Computed values

With r2SCAN+rVV10, we obtain for the band of the N-N stretch of NH2 bonded to N (one mode per cell) at the reacting site after the step O-MoCl4* + N2H4 → O-MoCl3(NHNH2)* + HCl (earlier: MoCl5 binds at O-H and loses Cl as HCl) on low-cristobalite SiO2(101) (single-silanol coverage: 4.9 nm⁻²) (slab model with a cell area of 1.6 nm²) (remark: such values missed their lab check in r2SCAN+rVV10; the product may have lower forms) a wave number (harmonic) of 1287 cm⁻¹ and a harmonic frequency with H replaced by D of 1316 cm⁻¹.